Within PET-OMat-S (machine-learned potential), a neutral Se vacancy in a sheet of Ni5SiSe2 (32-atom cell, from the pure elements) is found to have an E_form of 2.08 eV.

Within r2SCAN meta-GGA, rhombohedral Ag25Ge2 in #166 (far pair) is found to have a shortest Ge···Ge pair distance d_min of 5.020 Å.